Computed values

added Ga atom in a-Ni50Zr50, initially placed in the largest voids and relaxed, averaged over sites / r2SCAN (remark: a learned potential made the glass) / QB(Ga), relaxed site: -0.74 e / volume enclosed by the zero-flux surfaces around Ga at its equilibrium site: 17.9 Å³ / atomic magnetic moment of Ga at a local energy minimum: 0 Bohr magnetons / relaxed NN distance around Ga: 2.36 Å